| formula | case | functional | remark | +2/0 transition level depth below the conduction band edge, from the global-minimum site of each charge state [eV] |
|---|---|---|---|---|
| oxygen vacancy in amorphous Ga$_{2}$O$_{3}$ | 180-atom cell, configuration 7 | HSE | a learned potential made the glass; not checked against measurements; the RPA puts such levels lower in energy; corrected for the glass's own relaxation | 0.23 |